Ce3Au3Bi4 (I-43d) / r²SCAN+rVV10 / electrons per atom (filled shells, Ce 5d): 2.1 / band centre from the valence band top (filled shells, Ce 5d): -2.45 eV / electrons per atom (filled shells, Ce 4f): 1.2 / band centre from the valence band top (filled shells, Ce 4f): -0.24 eV / electrons per atom (filled shells, Au 5d): 9.6 / band centre from the valence band top (filled shells, Au 5d): -4.97 eV
KYC8O8 (P4/mcc) / r²SCAN shifted to the HSE06 gap / onset of direct absorption at 1 per μm: 4.01 eV / theoretical onset above band gap: 0.30 eV / onset of direct absorption at 10 per μm: 4.80 eV / direct absorption at 589 nm: 0.00 per μm / efficiency of an ideal solar cell 0.5 μm thick by direct absorption: 0.0 %